When cubic Li₃Sb (111) with a trigonal AgScSe₂ (101̄2) overlayer is calculated with r2SCAN+rVV10, the work of separation is 0.90 J m⁻², the minimum atom–atom distance between film and substrate is 2.45 Å and the interface dipole is 1.61 eV. When F-43m InP(100) on Pm-3m SrTiO3(100) is calculated with r2SCAN+rVV10 with HSE06 band edges, the band offset VBM(InP) − VBM(SrTiO₃) is 2.63 eV and the band offset CBM(InP) − CBM(SrTiO₃) is 0.68 eV.